Calculated properties

With HSE06 ΔSCF on r2SCAN+rVV10 geometries, we obtain for a surface Zn atom (bonded to 3 O, and to O of the adsorbate; 0.9 Å below the adsorbate-free surface's top heavy atom) beside the adsorbed product of the step O-AlMeCl* + H2O → O-AlCl(OH)* + CH4 (earlier: AlMe2Cl monomer binds at O-H and loses Me as CH4) on amorphous InGaZnO4 with 6.9 OH per nm² (coverage 0.86 per nm²) (remark: its lab check passed, but had no case like this; one small patch, and a learned potential made the glass; the surface is metastable, as it has a lower form; its calibration, in a metal, may not carry over; the product may have lower forms) a Zn 2p3/2 binding energy (referenced to the vacuum level of the adsorbate-free surface, calibrated to one measured line) of 1026.65 eV.